the second transition state in the aqueous oxidation of the Si-Ge bond of Si(OH)3-GeH3 (a cluster model of SiGe) by HO2⁻, 3 further explicit waters, etchant at 1 mol/L, multistep oxidation; at this point: Ge-O forms, Si-Ge breaks, O-O breaks and H transfer | B3LYP-D4/C-PCM | Si-Ge distance (bond to the leaving group): 2.579 Å | magnitude of the imaginary frequency: 417 cm-1
the first transition state in the aqueous cleavage of the Si-Ge bond of SiH3-GeH3 (a cluster model of SiGe) by HF, 3 further explicit waters, etchant at 1 mol/L, associative path; at this point: Si-F forms and 2 H transfers | B3LYP-D4/C-PCM | Si-Ge distance (bond to the leaving group): 2.518 Å | magnitude of the imaginary frequency: 32 cm-1 | Si-F distance (forming bond): 1.861 Å | angle between the forming bond and the bond to the leaving group: 179 degrees
first intermediate in the aqueous cleavage of the Si-Ge bond of SiH(GeH3)(OH)-GeH3 (a cluster model of SiGe) by F⁻, 3 further explicit waters, etchant at 1 mol/L, associative path; at this point: adduct | B3LYP-D4/C-PCM | Si-Ge distance (bond to the leaving group): 2.407 Å | Si-F distance (new bond): 1.810 Å | angle between the new bond and the bond to the leaving group: 91 degrees
first-formed intermediate in the aqueous reaction of HF with the SiGe model cluster SiH2F-GeH3 that cleaves the silicon–germanium bond, 3 further explicit waters, etchant at 1 mol/L, associative path; at this point: adduct | B3LYP-D4/C-PCM | Si-Ge distance (bond to the leaving group): 2.402 Å
third transition state in the aqueous oxidation of the Si-Ge bond of SiH2(OH)-Ge(GeH3)3 (a cluster model of SiGe) by H2O2, 3 further explicit waters, etchant at 1 mol/L, multistep oxidation; at this point: Ge-O forms, Si-Ge breaks, O-O breaks and H transfer | B3LYP-D4/C-PCM | Si-Ge distance (bond to the leaving group): 2.522 Å | magnitude of the imaginary frequency: 414 cm-1
gaseous Si(GeH3)F3 | PBE0-D3(BJ) | Si-Ge distance (centre to ligand): 2.355 Å | Si-F distance (centre to ligand): 1.581 Å | intrinsic atomic orbital charge on the central Si: 1.69 e | Bader charge on the central Si: 2.49 e
the second intermediate in the aqueous cleavage of the Si-Ge bond of Si(OSiH3)2(GeH3)-GeH3 (a cluster model of SiGe under its native oxide) by HF, 3 further explicit waters, etchant at 1 mol/L, associative path; at this point: with the bond broken and a new group on the center | B3LYP-D4/C-PCM | Si-Ge distance (bond to the leaving group): 4.216 Å | Si-F distance (new bond): 1.624 Å | angle between the new bond and the bond to the leaving group: 168 degrees
first transition state in the aqueous oxidation of the Si-Ge bond of SiH2(GeH3)-GeH3 (a cluster model of SiGe) by H2O2, 3 further explicit waters, etchant at 1 mol/L, multistep oxidation; at this point: Si-O forms and 2 H transfers | B3LYP-D4/C-PCM | Si-Ge distance (bond to the leaving group): 2.409 Å | magnitude of the imaginary frequency: 498 cm-1 | Si-O distance (forming bond): 1.957 Å | angle between the forming bond and the bond to the leaving group: 86 degrees
second activated complex formed when an aqueous OH⁻ ion cleaves the silicon–germanium bond of the SiGe model compound SiH2F-GeH3, 3 further explicit waters, etchant at 1 mol/L, associative path; at this point: Si-Ge breaks | B3LYP-D4/C-PCM | Si-Ge distance (bond to the leaving group): 3.151 Å | magnitude of the imaginary frequency: 68 cm-1
the first transition state in the aqueous cleavage of the Si-Ge bond of SiH(OH)2-GeH3 (a cluster model of SiGe) by HF, 3 further explicit waters, etchant at 1 mol/L, associative path; at this point: Si-F forms and 2 H transfers | B3LYP-D4/C-PCM | Si-Ge distance (bond to the leaving group): 2.406 Å | magnitude of the imaginary frequency: 453 cm-1 | Si-F distance (forming bond): 1.910 Å | angle between the forming bond and the bond to the leaving group: 88 degrees
third saddle point along the reaction coordinate for Si–Ge cleavage by OH⁻ in water (SiGe modeled as a SiH(GeH3)F-GeH3 cluster), 3 further explicit waters, etchant at 1 mol/L, associative path; at this point: H transfer | B3LYP-D4/C-PCM | Si-Ge distance (bond to the leaving group): 4.138 Å | magnitude of the imaginary frequency: 1171 cm-1
the second intermediate in the aqueous cleavage of the Si-Ge bond of SiH(OH)2-GeH3 (a cluster model of SiGe) by HF, 3 further explicit waters, etchant at 1 mol/L, associative path; at this point: with the bond broken and a new group on the center | B3LYP-D4/C-PCM | Si-Ge distance (bond to the leaving group): 4.468 Å | Si-F distance (new bond): 1.617 Å | angle between the new bond and the bond to the leaving group: 138 degrees
the first transition state in the aqueous oxidation of the Si-Ge bond of SiH(GeH3)(OH)-GeH3 (a cluster model of SiGe) by peracetic acid, 3 further explicit waters, etchant at 1 mol/L, multistep oxidation; at this point: Si-O forms and 2 H transfers | B3LYP-D4/C-PCM | Si-Ge distance (bond to the leaving group): 2.398 Å | magnitude of the imaginary frequency: 539 cm-1 | Si-O distance (forming bond): 2.013 Å | angle between the forming bond and the bond to the leaving group: 91 degrees
intermediate in the aqueous oxidation of the Si-Ge bond of SiF3-GeH3 (a cluster model of SiGe) by H2O2, 3 further explicit waters, etchant at 1 mol/L, multistep oxidation; at this point: adduct | B3LYP-D4/C-PCM | Si-Ge distance (bond to the leaving group): 2.407 Å | Si-O distance (new bond): 1.797 Å | angle between the new bond and the bond to the leaving group: 86 degrees
first intermediate in the aqueous cleavage of the Si-Ge bond of SiH2(OH)-Ge(GeH3)3 (a cluster model of SiGe) by F⁻, 3 further explicit waters, etchant at 1 mol/L, associative path; at this point: adduct | B3LYP-D4/C-PCM | Si-Ge distance (bond to the leaving group): 2.552 Å | Si-F distance (new bond): 1.772 Å | angle between the new bond and the bond to the leaving group: 176 degrees
first intermediate (INT1) of the SiH(GeH3)F-GeH3 + OH⁻ reaction in water (Si–Ge bond cleavage, cluster model of SiGe), 3 further explicit waters, etchant at 1 mol/L, associative path; at this point: adduct | B3LYP-D4/C-PCM | Si-Ge distance (bond to the leaving group): 2.525 Å | Si-O distance (new bond): 1.710 Å | angle between the new bond and the bond to the leaving group: 88 degrees
intermediate in the aqueous oxidation of the Si-Ge bond of Si(GeH3)2F-GeH3 (a cluster model of SiGe) by H2O2, 3 further explicit waters, etchant at 1 mol/L, multistep oxidation; at this point: adduct | B3LYP-D4/C-PCM | Si-Ge distance (bond to the leaving group): 2.400 Å | Si-O distance (new bond): 1.924 Å | angle between the new bond and the bond to the leaving group: 92 degrees
transition state in the aqueous oxidation of the Si-Ge bond of SiH(GeH3)2-GeH3 (a cluster model of SiGe) by H2O2, 3 further explicit waters, etchant at 1 mol/L, one-step oxidation; at this point: Si-O forms, Ge-O forms, Si-Ge breaks, O-O breaks and 3 H transfers | B3LYP-D4/C-PCM | Si-Ge distance (bond to the leaving group): 2.526 Å | magnitude of the imaginary frequency: 529 cm-1 | Si-O distance (forming bond): 1.784 Å | angle between the forming bond and the bond to the leaving group: 71 degrees
INT2 for Si–Ge bond cleavage in SiH2F-GeH3 (SiGe cluster model) by aqueous HF2⁻, 3 further explicit waters, etchant at 1 mol/L, associative path; at this point: with the bond broken and a new group on the center | B3LYP-D4/C-PCM | Si-Ge distance (bond to the leaving group): 3.686 Å
the first transition state in the aqueous cleavage of the Si-Ge bond of SiF3-GeH3 (a cluster model of SiGe) by water, 3 further explicit waters, in pure water, associative path; at this point: Si-O forms and H transfer | B3LYP-D4/C-PCM | Si-Ge distance (bond to the leaving group): 2.387 Å | magnitude of the imaginary frequency: 174 cm-1 | Si-O distance (forming bond): 2.294 Å | angle between the forming bond and the bond to the leaving group: 177 degrees
first transition state (TS1) for OH⁻ attack on SiH2(GeH3)-GeH3 (a cluster representing SiGe) leading to Si–Ge bond rupture in water, 3 further explicit waters, etchant at 1 mol/L, associative path; at this point: Si-O forms | B3LYP-D4/C-PCM | Si-Ge distance (bond to the leaving group): 2.386 Å | magnitude of the imaginary frequency: 126 cm-1 | Si-O distance (forming bond): 2.336 Å | angle between the forming bond and the bond to the leaving group: 82 degrees
the first intermediate in the aqueous cleavage of the Si-Ge bond of Si(GeH3)(OH)2-GeH3 (a cluster model of SiGe) by HO2⁻ (keeping its O-O bond), 3 further explicit waters, etchant at 1 mol/L, associative path; at this point: adduct | B3LYP-D4/C-PCM | Si-Ge distance (bond to the leaving group): 2.515 Å
third saddle point along the reaction coordinate for Si–Ge cleavage by OH⁻ in water (SiGe modeled as a SiHF2-GeH3 cluster), 3 further explicit waters, etchant at 1 mol/L, associative path; at this point: H transfer | B3LYP-D4/C-PCM | Si-Ge distance (bond to the leaving group): 4.209 Å | magnitude of the imaginary frequency: 546 cm-1
first intermediate (INT1) of the SiH(GeH3)2-GeH3 + HF2⁻ reaction in water (Si–Ge bond cleavage, cluster model of SiGe), 3 further explicit waters, etchant at 1 mol/L, associative path; at this point: adduct | B3LYP-D4/C-PCM | Si-Ge distance (bond to the leaving group): 2.394 Å | Si-F distance (new bond): 1.868 Å | angle between the new bond and the bond to the leaving group: 92 degrees